Simulation summary

Ba$_{2}$SrS$_{3}$ [#71] | r²SCAN+rVV10 | volume 31 Å³/atom
C$_{8}$H$_{12}$Cl$_{6}$N$_{4}$O$_{2}$Re [#14] | r²SCAN+rVV10 | volume 12 Å³/atom
Ba$_{3}$In$_{7}$Sn$_{4}$ [#12] | DFT-r2SCAN | volume 31 Å³/atom
LiCuF$_{3}$ [#9] | DFT-r2SCAN | volume 10 Å³/atom
C$_{14}$H$_{20}$BClFeOSn [#2] | r²SCAN+rVV10 | volume 10 Å³/atom
MnCr$_{2}$TeO$_{8}$ [#65] | r²SCAN+U | volume 10 Å³/atom
Rb$_{2}$CaPaTe$_{4}$ [#10] | r²SCAN+rVV10 | volume 38 Å³/atom
KHgF [P4/nmm] | r²SCAN+rVV10 | volume 23 Å³/atom